Cl2IIr (space group P-1, #2) by r2SCAN+rVV10 → volume 26 Å³ per atom
BaCl18Nb6Y (space group R3, #146) by r2SCAN → volume 25 Å³ per atom
CoFrO8S2 (space group P-1, #2) by r2SCAN+U → volume 16 Å³ per atom
Co5Ta3 (space group Cmcm, #63) by r2SCAN → volume 13 Å³ per atom
Br5CuTl (space group C2/c, #15) by r2SCAN+rVV10 → volume 32 Å³ per atom
F8In2NpSr (space group Pmmm, #47) by r2SCAN → volume 18 Å³ per atom
AgAu3Sr4 (space group Pmm2, #25) by r2SCAN → volume 30 Å³ per atom
B2Co2Sm (space group I4/mmm, #139) by r2SCAN → volume 12 Å³ per atom
BaCaF7Ti (space group P2_1/c, #14) by r2SCAN+U → volume 15 Å³ per atom
Nb2Ni3Zn (space group Fmmm) by r2SCAN → volume 13 Å³ per atom
Ag2As3 (space group C2/m, #12) by r2SCAN → volume 23 Å³ per atom
Yb6NpO12 (space group R-3) by r2SCAN → volume 13 Å³ per atom